* Ca2Ag5F12 in #2: r2SCAN Nv at 300 K 3.3e+20 cm^-3, ΔE to next VB (same spin) 0.01 eV, absolute VBM↑–VBM↓ separation 0.17 eV